AlMe3 adsorbed on bare rutile TiO2(110), coverage 0.87 per nm², intact
functional: RPBE-D3//r2SCAN+rVV10
remark: not checked against measurements; partly dissociated, with a bond stretched by over 18%; depends on the slab's thickness; counts from the monomer, though the vapour can be largely dimers; at best metastable, as a reacted form is lower in r2SCAN+rVV10
adsorption energy, defined as E(adsorbate/surface) − E(surface) − E(free adsorbate): -1.27 eV